At the r2SCAN+U level, Ba$_{3}$Hf$_{2}$MoO$_{9}$ (space group C2/m) shows a bulk over shear modulus of 1.71, a longitudinal sound speed of 6.24 km/s, a transverse sound speed of 3.57 km/s, a mean sound speed of 3.97 km/s, a Debye temperature of 487 K and a minimum lattice thermal conductivity of 1.3 W/(m K).
At the DFT (r2SCAN) level, Y$_{2}$CoOs$_{3}$ (space group R-3m) shows a calculated band gap with spin-orbit coupling of 0.00 eV.
According to DFT (r2SCAN), ScHfZn4 (space group F-43m) has a magnetisation of 0.21 T and a spin polarisation at Fermi level of 38 %.
According to DFT (r2SCAN), Sc6Rh5Si (space group Cmmm) has a nearest neighbours (Sc–Rh) of 2.77 Å and a nearest neighbours (Sc–Si) of 2.81 Å.
According to DFT (r2SCAN), Sc$_{2}$CrCo$_{3}$ (space group P6$_{3}$/mmc) has a shear modulus of 32.6 GPa, a Young's modulus of 89.0 GPa, a Poisson ratio of 0.37, a density of 6.09 g/cm³, a hydrostatic bulk modulus of 107 GPa and a universal anisotropy index of 2.8.
At the DFT (r2SCAN) level, CsMgPdF$_{6}$ (space group Imma) shows a mean Bader charge (Cs) of 0.95 e, a mean Bader charge (Mg) of 1.80 e, a mean Bader charge (Pd) of 1.63 e and a mean Bader charge (F) of -0.73 e.
At the DFT (r2SCAN) level, YNiIr$_{2}$Al$_{4}$ (space group R-3m) shows an electrons per atom (filled shells, Y 4d) of 2.1, a band centre from the Fermi level (filled shells, Y 4d) of -2.02 eV, an electrons per atom (filled shells, Ni 3d) of 8.9, a band centre from the Fermi level (filled shells, Ni 3d) of -2.58 eV, an electrons per atom (filled shells, Ir 5d) of 8.2 and a band centre from the Fermi level (filled shells, Ir 5d) of -3.42 eV.
According to DFT (r2SCAN), TlCdZrF$_{7}$ (space group Cmcm) has a field gradient Vzz (Tl) of -6.35 ×10²¹ V/m², a field gradient's asymmetry (Tl) of 0.68, a field gradient Vzz (Cd) of 3.83 ×10²¹ V/m², a field gradient's asymmetry (Cd) of 0.98, a field gradient Vzz (Zr) of -2.35 ×10²¹ V/m² and a field gradient's asymmetry (Zr) of 0.38.
At the r2SCAN+rVV10 level, InSnSbSe (space group R3m) shows a volume of 31.6 Å³ per atom.
At the r2SCAN+rVV10 level, antiperovskite Ba3SnO (space group Pm-3m) shows an absorption of a small sphere in water (400 to 700 nm) of 19 μm²/μm³ and an absorption of a small sphere in water (700 to 1350 nm) of 5.5 μm²/μm³.
According to r2SCAN+rVV10, Y5Sb4 (space group P63/mcm) has a net moment of 0.19 μB per atom.
At the DFT (r2SCAN) level, SrCaAgSi$_{3}$ (space group Fmmm) shows an elastic constant (C44) of 29.1 GPa, an elastic constant (C55) of 64.2 GPa and an elastic constant (C66) of 36.0 GPa.